crystal	space group	case	functional	remark	result
IGZO	P2/m, #10	Si on the Ga site paired with a Zn vacancy (Si<sub>Ga</sub>–V<sub>Zn</sub>), Ga and Zn ordered in rows, charge 0, spin 1/2, about C1 symmetry, nucleus: Ga with 4 O at 1.83 to 1.88 Å, 2.45 Å from the atom with the most spin	r2SCAN on HSE06 geometries	this charge is never the stable one	nuclear quadrupole coupling constant (NQCC) of gallium-69 -16.9 MHz; ∫(ρ↑ − ρ↓) dV over the atom's Voronoi cell -0.005 electrons
wurtzite gallium nitride	P6<sub>3</sub>mc, #186	Al on the Ga site paired with a N interstitial (Al<sub>Ga</sub>–N<sub>i</sub>), charge 0, spin 1/2, about C1 symmetry, nucleus: Ga with 4 N at 1.86 to 1.93 Å, 1.86 Å from the atom with the most spin	r2SCAN on HSE06 geometries	-	nuclear quadrupole coupling constant (NQCC) of gallium-69 12.1 MHz; ∫(ρ↑ − ρ↓) dV over the atom's Voronoi cell -0.002 electrons
beta-gallium oxide	-	Mg on the Ga site paired with an O vacancy (Mg<sub>Ga</sub>–V<sub>O</sub>), charge 0, spin 1/2, on the O site with 3 Ga at a mean 1.91 Å and the Ga site with 6 O at a mean 2.00 Å, about C1 symmetry, nucleus: Ga with 5 O at 1.91 to 1.98 Å, 3.52 Å from the atom with the most spin	HSE06	this charge is never the stable one	nuclear quadrupole coupling constant (NQCC) of gallium-69 30.7 MHz; EFG asymmetry (V<sub>xx</sub> − V<sub>yy</sub>)/V<sub>zz</sub> 0.09; ∫(ρ↑ − ρ↓) dV over the atom's Voronoi cell 0.068 electrons; atomic s spin population ρ<sub>s</sub> (PAW sphere) 0.004 electrons; p-projected spin magnetization within the atom's PAW sphere 0.007 electrons; atomic d spin population ρ<sub>d</sub> (PAW sphere) 0.005 electrons